crystal  space group  system  method  remark  result  measured
anatase TiO₂  I4₁/amd  interstitial Cu diffusion, path: the lowest for long-range travel, charge +2  DFT-HSE06  not checked against measurements  E_m 0.96 eV; migration volume (positive if pressure raises the barrier) 1.3 Å³  -
isolated Mn atom on defective free-standing ML 1H-NbS₂ (one V_S, upper S sublayer)  -  transition-state structure for through-plane migration across the sheet  rev-vdW-DF2  -  distortion energy of the sheet 3.40 eV  -
low-density amorphous InGaZnO₄ (4.75 g/cm³)  -  O atom (neighbours Ga at 1.85 Å (which has 4 O), Zn at 2.00 Å (4 O), In at 2.11 Å (5 O)), undefected host, quenched structure no. 1  LAK ΔSCF on r2SCAN geometries  not checked against measurements; a learned potential made the glass  O 1s core-level shift (CLS) from the mean O binding energy in the pristine film -0.11 eV  -
beta-Si₃N₄  P6₃/m  Sn_{Si} defect, charge -2, atom: N with 2 Si at 1.68 Å and 1 Sn at 2.12 Å, 2.0 Å from the defect  DFT-r2SCAN  -  ground-state q_Bader(N) -2.15 e; shift in the QTAIM atomic charge of N from its value in the defect-free crystal 0.16 e  -
amorphous Al₂O₃ with 7.2 OH groups/nm²  -  I atom (bonded to Si; accepting an H bond from O; one of 3 alike) of intact adsorbed SiI4, 0.90 nm⁻² coverage  r2SCAN on r2SCAN+rVV10 geometries  one small patch, and a learned potential made the glass; the surface is metastable, as it has a lower form; at best metastable, as a reacted form is lower  Bader atomic charge q(I) in the electronic ground state -0.49 e; atoms-in-molecules (AIM) charge on I with the core vacancy present and its charge counted 0.10 e; increase in the adsorbate's Bader electron population with the core hole (an overestimate of the charge transfer) 0.12; range (max − min) of I 3d5/2 shifts over like atoms in the initial-state approximation 0.23 eV  -
the gas-phase ion-pair formation e⁻ + GaMe(tBu) → GaMe⁺ + tBu⁻ + e⁻  -  -  PBE0-D3(BJ)//ωB97X-D3(BJ)  not checked against measurements  0 K thermochemical threshold energy 8.89 eV  -
cubic NiSi₂  Fm3̄m  free-standing (111) slab, 1.24 nm thick,, 12-atomic-layer slab, both surfaces Si-terminated, unrelaxed spacing of 0.78 Å to the subsurface Ni layer, T = 300 K, transport along [101̄]  PBEsol on rescaled r2SCAN geometries  not checked against measurements  Sharvin conductance per unit width with E_F shifted by -0.2 eV 6.31 G₀/nm; Sharvin conductance per unit width with E_F shifted by -0.1 eV 6.64 G₀/nm; Sharvin conductance per unit width with E_F shifted by +0.1 eV 9.93 G₀/nm; Sharvin conductance per unit width with E_F shifted by +0.2 eV 10.2 G₀/nm  -
bare, unpassivated (110) NiAl  -  C atom (bonded to 3 H and N; one of 6 alike) of intact adsorbed HfCp(NMe2)3, 1.08 nm⁻² coverage  PBEsol ΔSCF on r2SCAN+rVV10 geometries  not checked against measurements; the hole is probably overscreened in this small cell  chemical shift ΔE_b of the C 1s core level, vacuum-referenced by adding the adsorbate-free surface's work function, relative to C bound to 3 H and N in an isolated HfCp(NMe2)3 molecule -0.22 eV  -
the gas-phase reaction RhCp(cod) + H2 → RhH(cod) + CpH  -  cod: 1,5-cyclooctadiene  PBE0-D3(BJ)  not checked against measurements; the saddle lies below the separated products; oxidative addition wasn't searched  ΔH^‡ at 298 K for one step, referenced to isolated reactants 139.7 kJ mol⁻¹; Eyring activation entropy of one step at 298 K and 1 bar, with separated reactants as reference -120 J/(mol K)  -
clean Ru(0001) surface  -  band of the symmetric C-H stretch of CH3 bonded to three Ru (one mode per cell) at the reacting site before the step Me* + H* → CH4 (earlier: CH4 dissociates at a bond to H), slab model with a cell area of 1.0 nm²  DFT-PBEsol  -  mean length of the bonds involved in the stretch 1.141 Å  -
gas-phase reaction GeMe3(acac) → GeMe3 + acac  -  acac: acetylacetonato  PBE0-D3(BJ)  -  shortest Ge–O bond distance to the departing ligand in the reactant 1.851 Å; largest Ge-O separation between the centre and the leaving ligand in the reactant 2.736 Å; cumulative Wiberg-Mayer bond order of the leaving ligand to the remaining fragment 0.68; relaxed force constant of the cleaved bond, before cleavage 233 N/m; Bader charge of the leaving ligand in the reactant -0.73 e; unrelaxed electronic dissociation energy 399 kJ mol⁻¹  -
m-HfO₂  -  Cᵢ defect, total magnetization (μB): 0 for q = +4, 1 for q = +3, metastable minimum for q = +3  DFT-HSE06  one charge is never the lowest (negative U); the host also self-traps holes; such energies were too low in their lab check  vertical emission energy for radiative hole capture at charge state +3 3.26 eV  -
gaseous TiCl3(StBu)⁻  -  doublet, anion of: (tert-butanethiolato)trichlorotitanium  ωB97X-D3(BJ)  -  Hirshfeld partial charge on titanium 0.25 e; least positive Hirshfeld charge at a single Cl center -0.32 e; most positive chlorine Hirshfeld atomic charge -0.30 e; Hirshfeld charge on the tert-butanethiolato ligand -0.32 e; net Hirshfeld spin population at the Ti site 0.89; minimum stockholder (Hirshfeld) spin population at an individual Cl atom 0.01  -
NiAs-type SnCu  -  -  DFT-r2SCAN  -  lattice parameter along the a axis 4.1367 Å; c 5.0155 Å  a = 4.19, c = 5.08 Å (NiAs type)
cubic W  Im3̄m  Sᵢ defect  r2SCAN + defect scattering theory  spin-orbit coupling would change it  dρ_0/dc (c → 0) 18.4 μΩ cm per at.%  -
one Mg atom on a substrate-free 1T-ZrS₂ single layer with an isolated S vacancy in the upper atomic plane of S  -  -  r2SCAN+rVV10  this method missed its lab check; a site away from the opening is lower  adsorption energy at the most stable site, relative to the isolated atom (positive = bound) 1.81 eV; energy relative to bulk Mg at its deepest site 0.00 eV; energy relative to an adatom on the pristine sheet at its deepest site 0.19 eV  -
hydrolytic cleavage of the silicon–oxygen bond of the SiO₂ model compound Si(OSiH₃)₂(OH)-OSiH₃ by H₃O⁺ in aqueous acid  -  plus 3 explicit H2O, etchant conc. 1 M, proceeding associatively  ωB97M-V/SMD//B3LYP-D4  this method missed its lab check; the change with temperature is unreliable; probably too high, as the hydronium must stay beside the bond  effective activation Gibbs energy at 80 °C (maximum rise above the lowest preceding minimum, reactants included) 100.0 kJ mol⁻¹; log10 k (Eyring, per bond, k in s⁻¹, 80 °C, 1 M etchant) -1.9; effective activation Gibbs energy at 160 °C (maximum rise above the lowest preceding minimum, reactants included) 116.9 kJ mol⁻¹; log10 k (Eyring, per bond, k in s⁻¹, 160 °C, 1 M etchant) -1.1  -
bare, unpassivated (110) RuAl  -  surface Ru atom (bonded to 6 Al and 4 Ru, and to 2 F of the adsorbate; 0.1 Å above the adsorbate-free surface's top heavy atom) beside reacted hexafluorobutadiene (split into 3 × F (on Al and Ru) and C4F3 (on Al and Ru)), 1.00 nm⁻² coverage  PBEsol ΔSCF on r2SCAN+rVV10 geometries  its lab check passed, but had no case like this; other products may be lower  Ru 3d5/2 chemical shift referenced to the substrate's own Ru 3d5/2 line 0.08 eV  -
gas-phase dissociative ionization e⁻ + SnH3(NHMe) → SnH2(NHMe) + H⁺ + 2 e⁻  -  -  CCSD(T)//ωB97X-D3(BJ)  not checked against measurements  0 K thermochemical threshold energy 16.67 eV  -
free-standing ZrO₂ slab (parent phase: monoclinic P21/c, orientation: (1̄01), cation layers: 8)  -  1 O per face in a 35 Å² surface unit cell, each replaced with 2 Cl  r2SCAN+rVV10  not checked against measurements  average bond distance in metal layer 1 counting inward from the surface (mean of top and bottom) 2.193 Å; average bond distance in metal layer 2 counting inward from the surface (mean of top and bottom) 2.143 Å; average bond distance in metal layer 3 counting inward from the surface (mean of top and bottom) 2.144 Å; average bond distance in metal layer 4 counting inward from the surface (mean of top and bottom) 2.143 Å  -
the reactant complex of the gas-phase reaction HfCl4 + Si(NH2)4 → Hf(NH2)Cl3 + SiCl(NH2)3  -  singlet; second reactant: a molecular model of an amino group; surface modeled: silicon nitride  ωB97X-D3(BJ)  -  entropy difference ΔS vs. free reactants (298 K, 1 bar) -174.3 J/(mol K); Hf–N bond length (additional bond between the reactants) 2.36 Å; Mayer bond order for the additional inter-reactant Hf-N bond 0.43; net Hirshfeld charge on the first reactant moiety -0.43 e  -
a shorted capacitor of wurtzite Al0.67Sc0.33N (0001) between Al(111) electrodes  -  8 cation planes thick, ordered alloy with zigzag chains of the rarer cation, fcc Al strained to fit the film, abrupt single-domain model, with 1/3 N removed and 1/3 O added for each outermost cation at its top interface, polarized toward the top interface  LDA on r2SCAN+rVV10 geometries  not checked against measurements; an electrode reconstructed; a band edge may be pinned at the Fermi level  out-of-plane electric field E_z inside the film (negative if antiparallel to P) -2.6 MV/cm  -
elementary step CHCCCHCHC* → CCHCHCCC* + H* at the Al/Ir-terminated (110) surface of IrAl  -  -  harmonic transition-state theory on rev-vdW-DF2  this method missed its lab check on barriers  log10 of the forward rate constant in s⁻¹ at 200 °C 4.8; log10 of the forward rate constant in s⁻¹ at 300 °C 6.3; log10 of the forward rate constant in s⁻¹ at 400 °C 7.4; log10 of the reverse rate constant in s⁻¹ at 300 °C, per site at unit coverages 4.1  -
the reaction CF2CCHC(CF2)O* → CFCCHC(CF2)O* + F* on Al-terminated θ-CuAl2(001)  -  -  rev-vdW-DF2  this method missed its lab check  forward activation barrier from the adsorbed reactant 0.13 eV  -
the gas-phase dissociative ionization e⁻ + AlMe2(OH) → AlMe2 + OH⁺ + 2 e⁻  -  -  ωB97M-V//ωB97X-D3(BJ)  not checked against measurements  0 K thermochemical threshold energy 18.65 eV  -
a-In-Ga-O (cation ratio In:Ga = 1:2)  -  Ga atom (bonded to 5 O; 2.08 Å from the defect) at an O vacancy holding one H (charge +1; as H on metal; the missing O was bonded to 1 In and 3 Ga; nearest metals Ga at 2.1 Å, Ga at 2.1 Å, In at 2.2 Å, Ga at 2.4 Å and Ga at 3.2 Å)  DFT-r2SCAN  not checked against measurements; a learned potential made the glass; without the cell's charged background, about 0.2 eV higher per unit of positive charge; with the core hole its sign may differ  Ga 1s binding energy shift in the initial-state approximation, relative to the Ga mean in the pristine film 0.50 eV; defect-induced initial-state shift in the Ga 1s binding energy of the same atom 0.22 eV  -
hybrid organosilica glass (SiCOH) with CH₂ substituted for one in four bridging oxygens (simulation cell Si₃₂C₁₆O₄₈H₃₂)  -  reaction Si-O + H2 → Si-H + H-O of one molecule with one Si-O bond, site selected for a low-energy activated complex, Si–O distance 1.63 Å, first shell of 3 O and 1 C for the attacked Si and 2 Si for the leaving O, Si–O–Si = 138°  rev-vdW-DF2 on r2SCAN+rVV10 geometries  not checked against measurements; the glass is a bond-switching model  reactant complex energy with respect to the isolated molecule and the empty glass -0.14 eV  -
pristine (100) surface of TiN  -  reaction [C2H3O2]* + Mo(C6H6)2 → [C2H3O2]Mo(C6H6)* + C6H6 at a full inhibitor layer of acetic acid (bound by AcOH → C2H3O2* + ½ H2; 5.6 per nm²), 1.78 nm² periodic slab model  rev-vdW-DF2//r2SCAN+rVV10  not checked against measurements; a structure isn't fully relaxed  energy of the adsorbed products relative to the separated reactants 1.70 eV; overall reaction energy, separated reactants to separated products 2.11 eV  -
a-In–Ga–Zn–O with cation ratio In:Ga:Zn = 3:1:2  -  O atom (bonded to 3 In and 1 Zn at 2.04 to 2.27 Å), undefected host, quenched structure no. 3  DFT-r2SCAN  such values missed their lab check; a learned potential made the glass  NQCC C_Q for ¹⁷O 2.24 MHz; electric-field-gradient (EFG) asymmetry η 0.77  -
a-Ga-Zn-O (cation ratio Ga:Zn = 2:1)  -  Ga atom (bonded to 4 O; 2.91 Å from the defect) at an O vacancy holding one H (charge -1; as H on metal; the missing O was bonded to 2 Ga and 2 Zn; nearest metals Ga at 1.1 Å, Ga at 1.7 Å, Zn at 2.5 Å, Ga at 3.2 Å and Zn at 3.4 Å)  LAK on r2SCAN geometries  such values missed their lab check; a learned potential made the glass; metals trap two of the electrons, and in HSE06 such forms are almost never as stable as charge +1; includes a lasting rearrangement of the glass  C_Q(⁷¹Ga) -10.4 MHz  -
an O vacancy near the interface of amorphous Al2O3 on amorphous SiO2  -  3.0 Å into the amorphous SiO2 from interface 2, at a site bonded to 2 Si  DFT-HSE06  one site in one model; not converged with the cell's size; this method missed its lab check  effective correlation energy U (negative for negative-U behavior), charge state +1 -0.21 eV  -
wurtzite AlN co-doped with Mg (4.17% of cation sites) and Ta (2.08% of cation sites)  -  stress-free, Al₄₅Mg₂TaN₄₈ SQS supercell, one configuration, monodomain  DFT-HSE06  the same calculation in r2SCAN+rVV10 missed its lab check  d33 piezoelectric coefficient 6.3 pm/V; d31 piezoelectric coefficient -2.5 pm/V; d15 piezoelectric coefficient -2.7 pm/V; effective piezoelectric coefficient d33,f of a clamped film along c 4.68 pm/V  -